Computed values

Crystal, Symmetry, System, observed, Theory, Remark, Index of refraction, Birefringence δ
cubic diamond (C), -, -, "refractive index 2.417 (diamond, white light); C (graphite, P63/mmc): size of the birefringence 0.5 (single crystal)", PBE+D3, "of the electrons alone, at long wavelengths", 2.41, 0.000
scheelite-type BaMoO₄, -, -, -, HSEsol, "of the electrons alone, at long wavelengths", 1.82, 0.00672
CuN3, I41/a, -, -, RPBE, "of the electrons alone, at long wavelengths", 1.60, 0.818
CsCl-type TlCl, -, at the r2SCAN+rVV10 geometry, refractive index 2.2 (at 750 nm), "r2SCAN with spin-orbit coupling, by independent particles and with the shift to HSE06's gap, at long wavelengths", -, 2.33, 0.000
trigonal LiNbO₃, -, structure relaxed at the r²SCAN level, "refractive index 2.286 (trigonal, at 633 nm), size of the birefringence 0.086 (single crystal, at 633 nm)", PBEsol, "on the structure from r²SCAN, of the electrons alone, at long wavelengths", 2.32, 0.0558
chalcopyrite AgGaSe₂, -, -, "refractive index 2.8 (chalcopyrite), size of the birefringence 0.033 (single crystal, negative (ne < no))", r2SCAN, "of the electrons alone, at long wavelengths", 2.79, 0.0201
Zn₂Te₃O₈, C2/c, -, -, RPBE, "it relaxed far from the starting structure; of the electrons alone, at long wavelengths", 1.87, 0.350
gamma-CuBr, -, -, "refractive index 2.16 (zincblende, single crystal, at 535 nm, 298 K)", revPBE, "of the electrons alone, at long wavelengths", 2.43, 0.000
corundum-type Mg₄Ta₂O₉, -, -, -, HSEsol, "of the electrons alone, at long wavelengths", 1.87, 0.0206
LiBaF3, Pm-3m, -, refractive index 1.64 (at 193 nm), B3LYP, "of the electrons alone, at long wavelengths", 1.55, 0.000
cubic perovskite BaSnO₃, -, -, refractive index 2.07, r2SCAN+D3, "of the electrons alone, at long wavelengths", 2.08, 0.000
inverse spinel MgFe₂O₄, Imma, at the r2SCAN+rVV10 geometry, "MgFe2O4 (magnesioferrite, Fd-3m): refractive index 2.39 (at 589 nm)", HSE06, "on the structure from r²SCAN+rVV10, of the electrons alone, at long wavelengths", 2.17, 0.0745